Crystal  Symmetry  Method  Average Sn nearest-neighbor distance [Å]
K2SeSnTe  P21/m  HSE06  2.581
CSnPb2  Pmn21  r²SCAN  2.151